Within DFT (r2SCAN), ZnAl3GeN5 in C222_1, no. 20 is found to have a shear modulus of elasticity of 120 GPa and a Young's modulus of 301 GPa. α-strontium hafnium selenide was studied in the study of doping limits (r²SCAN+rVV10, against HSE06's band edges), where its lowest Fermi level attainable by p-type doping, referenced to the VBM equals 0.02 eV and its CBM energy minus n-type Fermi-level pinning energy equals -0.32 eV. Y11Al23Ge2N36 in P1 was studied in r²SCANh, where its E_form equals -1.55 eV/atom. CuHgBe2GaTe5 in C222_1, no. 20 was studied in hybrid DFT (HSE06), where its calculated VBM–CBM gap equals 1.49 eV. Y2NiSi3 in C222_1, no. 20 was studied in DFT (r2SCAN), where its cell volume per atom equals 18.4 A^3/atom. Within r²SCAN+U, MgFe5O9 in P-1, no. 2 is found to have a cell volume per atom of 10.1 A^3/atom. PdIn11W12O48 in Cm, no. 8 was studied in r²SCAN+U (remark: the magnetic order is undecided), where its magnetization M equals 0.15 Bohr magnetons per atom. Within DFT (r2SCAN), tin(II) tetraborate (SnB4O7) in P2/c, no. 13 is found to have a crystallographic density Dx of 2.98 g/cc, a ΔE vs. competing phases of 23 meV per atom and a cohesive energy per atom of 6.34 eV/atom. Experimentally, SnB4O7 (β, Pmn21) has a density of 4.44 g/cm³ (calculated from X-ray cell).